First-principles data

Si, F_i–Vac_Si, charge 0, spin 1/2, about Cs symmetry, nucleus: Si with 4 Si at 2.35 to 2.36 Å, 3.72 Å from the atom with the most spin by hybrid DFT (HSE06) (remark: the isotropic part lacks core polarization) -> ²⁹Si a_iso -38.1 MHz, ²⁹Si anisotropic HFCC A_aniso (A∥ = A_iso + 2A_aniso) -4.52 MHz
HfCl4-adsorbed slab of hydroxylated β-Ga2O3(010) with 5.8 terminal OH and 5.8 bridging OH per nm², molecular adsorption, coverage 0.73 nm⁻² by RPBE-D3//r2SCAN+rVV10 (remark: not checked against measurements) -> energy of adsorption, negative when adsorption is favorable -1.99 eV